Computed values

HSE06 gives a neutral H interstitial in Rh-Pd compound RhPd₃ (Pm-3m) (32-atom cell, Pd-rich) (remark: doubtful: it includes the strain energy of another functional's geometry) a defect formation enthalpy ΔH_f of -0.11 eV.
HSE06 predicts that the (110) surface of HfAuIn (I4/mmm) (4.8 Å film) (remark: doubtful: it includes the strain energy of another functional's geometry) has a γ_surf of 1.22 J/m^2.
r2SCAN predicts that the neutral Se vacancy in Zn₃CdS₃Se (Pma2) (32-atom cell, from the pure elements) has a defect formation enthalpy ΔH_f of 3.28 eV.
vdW-DF gives the Sr-Ir-Zn compound Sr₂IrZn₇ (P-4m2) a DOS within ~0.4 eV of E_F of 0.451 states/eV per atom.
PBEsol+DMFT predicts that the (1 1 0) facet of Co-Pt-Ni compound Co₄PtNi (Pmm2) (6.2 Å film) has a largest long-lived d-shell local moment in the paramagnetic state of 1.274 μB, a largest equal-time local magnetic moment of any d shell of 1.782 μB and an effective mass enhancement of 2.857.
MS-PBEl predicts that a (100) film of Ba-Au-Sn compound BaAuSn (about 10 Å thick (on the ordered crystal's own axes)) has a DOS within ~0.2 eV of E_F of 0.399 states/eV per atom.
r2SCAN gives the neutral Cr vacancy in tungsten molybdenum chromium carbide WMoCrC₃ (P3m1) (24-atom cell) (remark: doubtful: the average over energy may be far from the value at the Fermi level itself, and can even change the other way) a DOS within ~0.4 eV of E_F of 0.343 states/eV per atom.
PBEsol predicts that neutral Mn on the Rh site in Ti-Mn-Rh compound TiMnRh₂ (P4/mmm) (32-atom cell) has a DOS within ~0.4 eV of E_F of 0.585 states/eV per atom, a spin polarization P close to the Fermi level of 29.56 %, a M_tot per cell of 37.75 μB and a maximum local spin moment of 3.818 μB.
r2SCAN+D4 predicts that the (100) surface of NaBeP (P4/nmm) (13.1 Å film) has a calculated direct band gap of 1.792 eV.
PBEsol predicts that the (001) surface of TaTi4C5 (I4/m) (6.5 Å film) has a calculated band gap of 0.00 eV.
PET-OMAD-S (machine-learned potential) gives a substitutional Hf impurity at the Ta site (site 3 of 3) in tantalum titanium vanadium carbide Ta₃TiVC₅ (R3m) (1 in 12) a substitutional energy of -0.65 eV.
HSE06 predicts that a (1 1 0)-oriented AgBSe₂ surface (I-42d) (10.0 Å film) has an average nearest-neighbor distance of 2.172 Å, a vertical distance between the film's topmost and bottommost nuclei of 9.520 Å and a separation of the closest pair of atoms of 1.914 Å.
PET-OMat-S (machine-learned potential) gives the manganese aluminum gallium germanide Mn₄Al₃GaGe₄ (I4mm) a shear modulus (VRH average) of 57.13 GPa, an aggregate Young's modulus Y (VRH) of 147.4 GPa, an ω_max(Γ) of the simulation cell of 328.8 cm^-1, an energy of mixing ΔE_mix (reference states: MnGaGe and MnAlGe, both in space group P4/nmm) of 1.307 meV per atom, a Voigt-Reuss-Hill Poisson ratio ν_VRH of 0.290 and a v_L (polycrystal) of 5.620 km s⁻¹.
PET-MAD-S 1.6 (machine-learned potential) gives MgCd4SeTe4 (Cm) a ΔE_f of -0.72 eV per atom.
PET-MAD-S 1.6 (machine-learned potential) predicts that a substitutional Sn impurity at the Nb site (4-fold site) in niobium silicide Nb₃Si₂ (P4/mbm) (1 in 18) has a substitutional energy of 2.45 eV.
r2SCAN+SOC predicts that Hf3In5 (Cmmm) has a DOS within ~0.4 eV of E_F of 0.487 states/eV per atom.
r2SCAN predicts that a substitutional Bi impurity at the Si site in uranium osmium silicide UOs₂Si₂ (Fmmm) (1 in 16) has a DOS within ~0.4 eV of E_F of 0.580 states/eV per atom, a spin polarization P close to the Fermi level of 1.78 %, a M_tot per cell of 0.127 μB and a maximum local spin moment of 2.212 μB.
PBEsol gives the (1 0 0) facet of Mn-Au-Ag compound MnAu₂Ag (I-4m2) (6.0 Å film) a magnetization M of 1.08 Bohr magnetons per atom.
HSE06 gives the (1 1 0) facet of Ir-Zn-Al compound Ir₂ZnAl (Fm-3m) (8.5 Å film) (remark: doubtful: it includes the strain energy of another functional's geometry) a γ_surf of 2.39 J/m^2.
r2SCAN gives a substitutional Rh impurity at the Ca site in calcium tin oxide Ca₂SnO₄ (Pbam) (1 in 8) a M_tot per cell of 3.001 μB and a maximum local spin moment of 2.323 μB.
r2SCAN gives the (1 1 0) facet of lead tin selenide Pb₃SnSe₄ (P4/mmm) (6.1 Å film) a calculated direct band gap of 1.537 eV.
PBEsol gives the titanium molybdenum germanide Ti₃MoGe₈ (Pm) a DOS within ~0.4 eV of E_F of 0.497 states/eV per atom and an energy of mixing ΔE_mix (reference states: TiGe₂ and MoGe₂, both in space group Pnma) of 62.68 meV per atom.
PBEsol gives AlSiO₃ (P-31m) an elastic Debye temperature θ_D of 793.7 K.
vdW-DF-cx predicts that V4GaC3 (P63/mmc) has a DOS within ~0.4 eV of E_F of 0.428 states/eV per atom.
PBEsol predicts that the (11-20) surface of Ta2NbSiC4 (P3m1) (4.9 Å film) has a WF of 4.27 eV.
optPBE-vdW gives neutral Ti on the Cr site in Ti-Ta-Cr compound TiTaCr₄ (F-43m) (24-atom cell) a DOS within ~0.4 eV of E_F of 0.697 states/eV per atom.
r2SCAN+SOC predicts that Sn₉Cu₁₀Cd₂Au₃La₆ (C2) (close pair) has a DOS within ~0.4 eV of E_F of 0.412 states/eV per atom.
PBEsol predicts that a neutral Ba vacancy (site 1 of 3) in Ba3Ca (C2/m) (32-atom cell, Ba-rich) has a defect formation enthalpy ΔH_f of 0.98 eV.
v2-sregTM predicts that the (1 0 0) facet of Pd-In compound PdIn₂ (I4/mcm) (9.8 Å film) has a WF of 4.02 eV.
PBEsol predicts that the (1 1 0) facet of Bi-Pd compound Bi₂Pd (Fm-3m) (7.2 Å film) has a WF of 4.28 eV.
GFN1-xTB (tight binding) predicts that a substitutional Ta impurity at the Nb site (12-fold site) in niobium selenide Nb₅Se₄ (I4/m) (1 in 15) (remark: doubtful: the average over energy may be far from the value at the Fermi level itself, and can even change the other way) has a DOS within ~0.4 eV of E_F of 1.468 states/eV per atom.
SG4 gives the (1 0 0) facet of Zr-Ni-Al compound ZrNi₂Al₅ (I4/mmm) (8.0 Å film) a WF of 4.35 eV.